First-principles data

Li3V3TiO8 (P21/c) / PBE+U / formation energy from the elements: -2.68 eV/atom